We ran DFT (PBEsol) on polar orthorhombic (Pca21) HfO2 with Ce on 12.5% of the cation sites, with the dopants filling adjacent cation planes in turn, normal to the polar phase's b axis (stress-free, Hf28Ce4O64 cell, uniform polarization reversal with oxygen crossing the cation planes, through Pbcm) (remark: the same calculation in r2SCAN+rVV10 missed its lab check; real films switch at far lower fields) and found that its intrinsic coercive field from the path's steepest slope (forward) is 17.2 MV/cm and its intrinsic coercive field from the path's steepest slope (backward) is 17.5 MV/cm.
When CaSiZn (space group P6₃/mmc) (r2SCAN-relaxed structure) is calculated with HSE06 hybrid DFT (remark: its Fermi surface is small, so slight doping could change this greatly), the mean Fermi velocity is 4.13 ×10⁵ m/s.
We ran r2SCAN-D4//ωB97X-D3(BJ) on the gas-phase dissociative electron attachment e⁻ + B(vinyl) → B⁻ + C2H3 (remark: not checked against measurements) and found that its thermochemical threshold energy at 0 K is 3.45 eV.
When an In atom (bonded to 6 O at 2.04 to 2.38 Å) in amorphous In-Ga oxide (In:Ga = 1:1) (defect-free, quenched sample 3) is calculated with r2SCAN with semicore states (remark: such values missed their lab check, which had only other elements; a learned potential made the glass), the quadrupole coupling C_Q of ¹¹⁵In is 268 MHz.
When Al(NMe2)3 adsorbed on bare W(110) (0.88 intact molecules per nm²) is calculated with r2SCAN+rVV10 (remark: this method missed its lab check; counts from the monomer, though the vapour can be largely dimers), the adsorption energy (negative if bound) is -3.80 eV.
We ran ωB97M-V/C-PCM//B3LYP-D4 on the aqueous cleavage of the Si-O bond of SiF3-OSi(OH)F2 (a cluster model of SiO2) by OH⁻ (3 further explicit waters, etchant at 1 mol/L, an alternative to the lowest path found, associative path) (remark: this method missed its lab check; rough, as a constrained structure stands in for a saddle) and found that its Gibbs energy barrier at 25 °C (largest rise from the reactants or any minimum reached first) is 65.4 kJ/mol.
When an O atom (bonded to 2 In and 1 Zn at 1.94 to 2.09 Å) in amorphous In-Ga-Zn-O (In:Ga:Zn = 2:1:1) (no defects, quench #5) is calculated with LAK on r2SCAN geometries (remark: such values missed their lab check; a learned potential made the glass), the quadrupole coupling C_Q of ¹⁷O is 4.27 MHz.
We ran r2SCAN+rVV10 on SiH(NMe2)3 adsorbed on Si0.5Ge0.5(100)-(2×1), with one H on each dimer atom (0.82 intact molecules per nm²) (remark: one random arrangement of the alloy) and found that its deformation energy of the surface is 0.01 eV, its deformation energy of the adsorbate is 0.03 eV, its interaction energy of the deformed adsorbate and surface is -0.62 eV and its nonlocal dispersion term of the adsorption energy is -0.50 eV.
We ran r2SCAN + a Boltzmann size-effect model on Mg (space group I4/mmm) (J ⟂ [10-1] within the (111) surface plane, single crystal, Fuchs-Sondheimer-type diffuse surfaces with p = 0) (remark: in this method it relaxed into a higher symmetry; the lattice has imaginary phonons at 295 K in one or more functionals) and found that its thin-film resistivity at 295 K (5 nm thick) is 10.9 μΩ cm, its thin-film resistivity at 295 K (10 nm thick) is 7.35 μΩ cm and its thin-film resistivity at 295 K (20 nm thick) is 5.37 μΩ cm.
When gaseous Si(NMe2)3(OCH2CF3) is calculated with PBE0-D3(BJ), the Si-N distance (centre to ligand) is 1.710 Å, the Si-O distance (centre to ligand) is 1.663 Å, the intrinsic atomic orbital charge on the central Si is 1.56 e and the Bader charge on the central Si is 3.18 e.
When MoO2Cl2 adsorbed on a full inhibitor layer of pinacolborane (bound by HBpin + H* → BC6H12O2* + H2; 1.7 per nm²) on amorphous Si₃N₄ film surface with NH₂ and NH site densities of 4.3 and 4.3 nm⁻², respectively (1.16 nm² surface unit cell) is calculated with r2SCAN+rVV10 (remark: not checked against measurements; one patch of a glass that a learned potential made; the slab has a lower form), the molecular adsorption energy (negative if bound) is -0.91 eV.
We ran r2SCAN+rVV10 on the antipolar Pbca phase of Hf₀.₅Zr₀.₅O₂ with 37.5% Sn substitution on the cation sublattice (zero external stress, random alloy modelled by one Sn₁₂Hf₁₀Zr₁₀O₆₄ SQS) and found that its volume per cation site is 33.02 Å³.
When the reaction Mo(OH)* + H* → Mo* + H2O* on Mo(111) is calculated with rev-vdW-DF2 (remark: this method missed its lab check; the saddle is only one stage's, and another may be higher; DFT didn't follow the whole path), the activation barrier from the separately adsorbed reactants is 1.84 eV.
We ran r2SCAN+rVV10 on the reaction [C5H7O2]* + MoCl5 → Cl* + [C5H7O2]MoCl4* at a full inhibitor layer of acetylacetone (enol) (bound by Hacac → C5H7O2* + ½ H2; 3.4 per nm²) on bare TiN(100) (1.78 nm² cell) (remark: not checked against measurements; from a constrained structure, not a true saddle) and found that its transition-state energy (relative to the separated reactants) is -0.19 eV.
We ran r2SCAN meta-GGA on the coincidence interface of Si-terminated CoSi2(111) with bcc Ta(110) (5:8 lattice match, 24.7° rotation, strains of 0.5% and -1.5% in Ta) (remark: an idealized interface) and found that its shortest Co-Ta distance across the interface is 2.75 Å and its shortest Si-Ta distance across the interface is 2.46 Å.
When the gas-phase reaction Al(CH3CH(CH2)CH3)2Br → Al(CH3CH(CH2)CH3)(CH3)Br + CH3CHCH2 is calculated with ωB97M-V//PBE0-D3(BJ) (remark: not checked against measurements), the reaction enthalpy at 298 K is 80.4 kJ/mol.
When the aqueous cleavage of the Si-Cl bond of Si(OSiH3)3-Cl (a cluster model of SiO2 with leftover Cl) by water (helped by HF) (3 extra explicit H2O, [etchant] = 1 M, associative pathway) is calculated with ωB97M-V/SMD//B3LYP-D4 (remark: this method missed its lab check; in ωB97M-V/SMD it lies below a neighboring minimum, so is no barrier from that side), the Gibbs energy of the second transition state relative to the separated reactants (Si-Cl breaks and H transfer, 25 °C) is 48.6 kJ/mol.
We ran transition-state theory on HSE06-D3(BJ)//r2SCAN+rVV10 on the reaction C2H5O* → C2H4 + O* + H* at a full inhibitor layer of ethanol (bound by EtOH + OH* → C2H5O* + H2O; 4.5 per nm²) on hydroxylated ZrO₂(-111) in the monoclinic phase, with 4.5 bridging OH/nm² (1.33 nm² surface unit cell) (remark: r2SCAN+rVV10 missed its lab check on layers' densities and losses) and found that its Arrhenius activation energy of the forward reaction (250 °C) is 1.65 eV, its log10 of the rate constant of the forward reaction in s⁻¹ (250 °C) is -3.1, its log10 of the reverse rate constant in s⁻¹ (250 °C) is 4.6, its Arrhenius activation energy of desorption of the gaseous product (250 °C) is 0.32 eV and its log10 of the rate constant of desorption of the gaseous product in s⁻¹ (250 °C) is 12.6.
When the gas-phase dissociative electron attachment e⁻ + MoOCl(OEt) → MoO(OEt)⁻ + Cl is calculated with B2GP-PLYP-D3(BJ)//ωB97X-D3(BJ) (remark: not checked against measurements), the thermochemical threshold energy at 0 K is 3.45 eV.
When a vacant O site with nitrogen introduced, located close to where amorphous Al₂O₃ meets the (001) face of bixbyite In₂O₃ (5.2 Å deep in a-Al₂O₃, measured from interface 1) is calculated with HISS (remark: one site in one model; not checked against measurements), the binding energy (positive if bound) relative to a free N atom (charge 0 before and after) is 6.77 eV.
When monoclinic (P21/c) Hf0.5Zr0.5O2 with Ce on 6.25% of the cation sites (clamped to the polar phase's (001) plane at 0% biaxial strain, in its own lowest orientation, one quasi-random Hf15Zr15Ce2O64 cell) is calculated with DFT-LDA (remark: not checked against measurements), the mean static permittivity (at fixed strain) is 19.3, the static permittivity normal to the film (at fixed strain, with its long axis along the film's normal and its twofold axis in the film's plane) is 16.2, the mean optical permittivity is 5.31, the lowest principal static permittivity (at fixed strain) is 15.9, the middle principal static permittivity (at fixed strain) is 20.3 and the highest principal static permittivity (at fixed strain) is 21.6.
We ran ωB97M-V//ωB97X-D3(BJ) on the gas-phase reaction MoCp2 + SiH3OH → MoH(OSiH3)Cp2 (second reactant: a molecular model of a lone silanol, in its smallest model; surface modeled: silica) (remark: not checked against measurements) and found that its reaction enthalpy at 298 K is -99.5 kJ/mol, its Gibbs energy of reaction at 100 °C and 1 bar is -23.1 kJ/mol, its Gibbs energy of reaction at 200 °C and 1 bar is -2.8 kJ/mol, its Gibbs energy of reaction at 300 °C and 1 bar is 17.3 kJ/mol and its Gibbs energy of reaction at 400 °C and 1 bar is 37.3 kJ/mol.
When Bi-doped Ge (Fd-3m, 3.4×10²⁰ cm⁻³, 0.781 at.% substitutional Bi) (regularly spaced neutral dopants, constrained to the pristine r2SCAN cell, no SO coupling, CBM assigned to the L point) is calculated with LAK on r2SCAN geometries (remark: the same calculation in HSE06 missed its lab check), the calculated change in the band gap on doping (between the host-like band edges) is -0.033 eV.
We ran HISS on oxygen-vacancy–nitrogen complex near the interface of an amorphous Al₂O₃ film on amorphous InGaZnO₄ (1.5 Å deep in a-InGaZnO₄, measured from interface 1) (remark: one site in one model; the carrier is trapped on other atoms nearby; not checked against measurements) and found that its binding energy (positive if bound) relative to a free N atom (charge +1 before and after) is 3.75 eV and its binding energy (positive if bound) relative to a free N atom (charge 0 before and after) is 4.06 eV.
We ran r2SCAN meta-GGA on an O atom (bonded to 1 In, 1 Ga and 2 Zn; to 1 In, 1 Ga and 1 Zn without the defect; 3.72 Å from the defect) at an O vacancy holding two H (charge 0; as two H on metals; the missing O was bonded to 2 In and 2 Zn; nearest metals Zn at 2.1 Å, Zn at 2.2 Å, In at 2.2 Å, In at 2.5 Å and Zn at 3.5 Å) in amorphous In-Ga-Zn-O (In:Ga:Zn = 1:1:2) (remark: such values missed their lab check; a learned potential made the glass) and found that its quadrupole coupling C_Q of ¹⁷O is 1.23 MHz and its field-gradient asymmetry η is 0.74.
When the surface reaction AlClI₃* → AlClI₂* + I* on the Al-terminated γ-TiAl(110) surface is calculated with r2SCAN+rVV10//rev-vdW-DF2 (remark: the same calculation in rev-vdW-DF2 missed its lab check; a bond is so stretched that an adsorbate may be little more than its pieces; only an estimate, as no saddle converged; the slab's lower magnetic state isn't used), the activation barrier from the adsorbed reactant is 0.02 eV.
We ran PBE0-D3(BJ)/SMD//B3LYP-D4 on wet-chemical scission of the zirconium silicate model compound Zr(OH)₃–OSi(OH)₃ at its Zr–O linkage by HF combined with H₃O⁺ in aqueous medium (via initial addition of the incoming ligand to the metal, 1 M etchant as a preformed complex, 3 added explicit waters) (remark: this method missed its lab check; includes the metal's uptake of water; the metal may hold too few waters; forms with a further bridge, which can be much lower, were left out) and found that its Gibbs energy of the product complex relative to the separated reactants (25 °C) is -68.6 kJ/mol.
When a vacancy of N in Si2N2O (space group Cmc21) (in its lowest form at each charge) is calculated with r2SCAN meta-GGA (remark: the same atoms are lower as another defect; not checked against measurements), the relaxation volume (charge 0) is -3.7 Å³.
We ran r2SCAN meta-GGA on an O atom (bonded to 3 In and 1 Zn; 2.70 Å from the defect) at interstitial H (charge +1; as a hydroxyl; nearest metals Zn at 2.4 Å, In at 2.5 Å, Zn at 2.6 Å, In at 2.6 Å and In at 2.7 Å) in a-In-Zn-O (cation ratio In:Zn = 1:1) (remark: not checked against measurements; a learned potential made the glass; without the cell's charged background, about 0.2 eV higher per unit of positive charge; with the core hole its sign may differ) and found that its initial-state O 1s binding-energy shift (relative to its element's mean in the defect-free film) is 0.40 eV and its initial-state O 1s binding-energy shift (relative to the same atom without the defect) is -0.13 eV.
We ran r2SCAN with HSE06 band edges on a Na interstitial in Al₇N₈Sc (space group Cm) (ordered phase of the alloy) (remark: a lower state may be missing; a further charge may be stable) and found that its highest stable charge is 1 e and its lowest stable charge is 0.00 e.
When nitrogen-deficient layered hexagonal Al₀.₆₇Sc₀.₃₃N (no buckling allowed) with Mg at a cation fraction of 6.25% compensated by vacancies at 2.08% of the nitrogen positions (zero external stress, random alloy modelled by one Al₂₉Sc₁₆Mg₃N₄₇ SQS) is calculated with r2SCAN+rVV10, the effective coordination number of N is 4.6 and the mean bond length of N is 2.020 Å.
When a free-standing rhombohedral (R3) HfO₂(111) slab with 5 cation layers (indexed on a 5.1 × 5.1 × 5.1 Å cell, with 4 H2O taken up on each face per 44 Å² cell, faces named by its polarization as cut) is calculated with r2SCAN+rVV10 (remark: not checked against measurements; the film left that phase as it relaxed, and what it became depends on the search; some molecules are loosely bound and turn easily; sensitive to the arrangement of H), the vacuum level at the polarization's positive face minus that at its negative face is 1.48 eV.